With PBE, we obtain for Nb5C2N3 in R-3m (+1.2% biaxial strain in the (0001) plane) a DOS near E_F (about ±0.2 eV) of 0.433 states/eV per atom.
With PET-OMat-S (machine-learned potential), we obtain for MoRu in P4/mmm (remark: without LO-TO splitting) a maximum zone-center phonon frequency (no LO-TO splitting) of 198 cm-1.